DFT-r2SCAN run on Ni5SiP in P4/mmm, #123 finished: interband ε2 averaged over 800–2500 nm = 42
DFT-r2SCAN run on PdLaSbH in P3m1, #156 finished: interband ε2 averaged over 800–2500 nm = 18